Task: estimate the TASK on r²SCAN geometries result for Ge-site-doped SiGe (F-43m) with 3.7×10²⁰ Tl atoms per cm³ (1.56% of that sublattice) (ordered alloy supercell, periodic charge-neutral doping, pristine r2SCAN lattice constants, SOC not included) (remark: not checked against measurements).
Answer: doping shift ΔEv of the lowest-energy component of the split VB edge -0.501 eV, spectral weight of the lowest VBM-derived level 14 %, doping-induced shift of the second-lowest sublevel of the split valence band edge 0.144 eV and weight of the second-lowest split VBM level in the spectral function 85 %

Q: What does r²SCAN on r²SCAN+rVV10 geometries give for 2H-stacked WS2 (P63/mmc) in which nitrogen substitutes for 2.08% of the sulfur atoms (impurity density 7.7×10²⁰ cm⁻³) (layered bulk, periodic dopants (q = 0), undoped r2SCAN+rVV10 cell, w/o SOC) (remark: not checked against measurements)?
A: The doping shift ΔEv of the lowest-energy component of the split VB edge is -0.700 eV, the spectral weight of the lowest VBM-derived level is 14 %, the doping-induced shift of the second-lowest sublevel of the split valence band edge is 0.169 eV and the weight of the second-lowest split VBM level in the spectral function is 82 %.

Task: estimate the TASK on r²SCAN geometries result for 4H-SiC (space group P6₃mc) in which In replaces 2.08% of the Si atoms (1.0×10²¹ cm⁻³) (neutral impurity under periodic boundary conditions, hexagonal-layer site surrounded by 4 C, site-symmetry group 3m, cell held at the undoped r2SCAN lattice, without spin-orbit coupling) (remark: not checked against measurements; another form is close in energy, and other methods may prefer it).
Answer: doping shift ΔEv of the lowest-energy component of the split VB edge -0.374 eV, spectral weight of the lowest VBM-derived level 19 %, doping-induced shift of the second-lowest sublevel of the split valence band edge 0.127 eV and weight of the second-lowest split VBM level in the spectral function 77 %

Q: What does TASK on r²SCAN geometries give for heavily antimony-doped In2O3 (Ia-3) with 6.25% indium-site substitution (1.9×10²¹ cm⁻³) (ordered array of neutral impurities, 6 nearest-neighbor O, pure host's r2SCAN lattice, spin-orbit coupling neglected) (remark: not checked against measurements)?
A: The doping shift ΔEv of the lowest-energy component of the split VB edge is -0.082 eV, the spectral weight of the lowest VBM-derived level is 43 %, the doping-induced shift of the second-lowest sublevel of the split valence band edge is -0.035 eV and the weight of the second-lowest split VBM level in the spectral function is 52 %.

Task: estimate the r²SCAN on r²SCAN+rVV10 geometries result for 2H-stacked MoTe2 (P63/mmc) in which phosphorus substitutes for 2.08% of the tellurium atoms (impurity density 5.4×10²⁰ cm⁻³) (layered bulk, periodic dopants (q = 0), undoped r2SCAN+rVV10 cell, w/o SOC) (remark: not checked against measurements; its carriers are neither clearly free nor bound; the valence band edge is ill-defined).
Answer: doping-induced energy shift of the lowest VBM sublevel, minority spin -0.169 eV, spectral weight of the lowest-energy component of the split valence band maximum in the minority-spin channel 54 %, energy shift on doping of the second-lowest component of the split valence band maximum in the minority-spin channel 0.338 eV and spectral weight of the second-lowest VBM-derived level (minority spin) 43 %

Q: What does LAK on r²SCAN geometries give for Si3Ge (P-4m2) with In on 12.5% of the Ge sites (1.5×10²¹ cm⁻³) (ordered alloy, periodic array of neutral dopants, at the undoped r2SCAN lattice, no spin-orbit coupling) (remark: not checked against measurements)?
A: The doping shift ΔEv of the lowest-energy component of the split VB edge is -0.819 eV, the spectral weight of the lowest VBM-derived level is 14 %, the doping-induced shift of the second-lowest sublevel of the split valence band edge is 0.312 eV and the weight of the second-lowest split VBM level in the spectral function is 84 %.

Task: estimate the DFT (r2SCAN) result for Tl-doped Si (Fd-3m, 3.12 at.% substitutional Tl, 1.5×10²¹ cm⁻³) (periodically doped with neutral impurities, r2SCAN cell parameters from before doping, excluding SOC) (remark: not checked against measurements).
Answer: doping shift ΔEv of the lowest-energy component of the split VB edge -0.800 eV, spectral weight of the lowest VBM-derived level 18 %, doping-induced shift of the second-lowest sublevel of the split valence band edge 0.356 eV and weight of the second-lowest split VBM level in the spectral function 77 %

Task: estimate the DFT (r2SCAN) result for SiGe (F-43m) with In on 3.12% of the Ge sites (7.3×10²⁰ cm⁻³) (ordered alloy, periodic array of neutral dopants, at the undoped r2SCAN lattice, no spin-orbit coupling) (remark: not checked against measurements).
Answer: doping shift ΔEv of the lowest-energy component of the split VB edge -0.817 eV, spectral weight of the lowest VBM-derived level 8 %, doping-induced shift of the second-lowest sublevel of the split valence band edge 0.159 eV and weight of the second-lowest split VBM level in the spectral function 90 %

Task: estimate the DFT (r2SCAN) result for heavily silicon-doped SnO2 (P42/mnm) with 3.12% tin-site substitution (8.6×10²⁰ cm⁻³) (periodically doped with neutral impurities, r2SCAN cell parameters from before doping, excluding SOC) (remark: not checked against measurements).
Answer: doping shift ΔEv of the lowest-energy component of the split VB edge -0.192 eV, spectral weight of the lowest VBM-derived level 16 %, doping-induced shift of the second-lowest sublevel of the split valence band edge 0.121 eV and weight of the second-lowest split VBM level in the spectral function 82 %

Task: estimate the TASK on r²SCAN geometries result for heavily germanium-doped 3C-SiC (F-43m, doping concentration 1.5×10²¹ cm⁻³, 3.12% C-site substitution) (periodically doped with neutral impurities, r2SCAN cell parameters from before doping, excluding SOC) (remark: not checked against measurements; the valence band edge is ill-defined).
Answer: doping shift ΔEv of the lowest-energy component of the split VB edge -0.429 eV, spectral weight of the lowest VBM-derived level 48 %, doping-induced shift of the second-lowest sublevel of the split valence band edge 0.533 eV and weight of the second-lowest split VBM level in the spectral function 50 %

Q: What does TASK on r²SCAN geometries give for heavily gallium-doped 3C-SiC (F-43m, doping concentration 1.8×10²¹ cm⁻³, 3.7% C-site substitution) (periodically doped with neutral impurities, r2SCAN cell parameters from before doping, excluding SOC) (remark: not checked against measurements; the valence band edge is ill-defined)?
A: The energy shift on doping of the lowest component of the split valence band maximum in the majority-spin channel is -0.263 eV, the spectral weight of the lowest component of the split valence band maximum in the majority-spin channel is 74 %, the doping-induced shift of the second-lowest level of the split valence band edge (majority spin) is 1.517 eV and the share of the valence-band-edge spectral weight in its second-lowest split component (majority spin) is 21 %.

Q: What does LAK on r²SCAN geometries give for W-doped InGaZnO4 (R3m, 25% of Zn sites substituted, 3.1×10²¹ cm⁻³) (crystalline, Ga and Zn in distinct layers, ordered neutral dopants, lattice constants fixed at pristine r2SCAN values, dopant site symmetry m, SOC neglected) (remark: not checked against measurements; another form is close in energy, and other methods may prefer it; its carriers are neither clearly free nor bound; the valence band edge is ill-defined)?
A: The energy shift on doping of the lowest component of the split valence band maximum in the majority-spin channel is -0.976 eV, the spectral weight of the lowest component of the split valence band maximum in the majority-spin channel is 9 %, the doping-induced shift of the second-lowest level of the split valence band edge (majority spin) is -0.508 eV, the share of the valence-band-edge spectral weight in its second-lowest split component (majority spin) is 13 %, the shift on doping of the third-lowest level into which the valence band edge splits (majority spin) is -0.467 eV and the spectral weight of the third-lowest level into which the valence band edge splits (majority spin) is 17 %.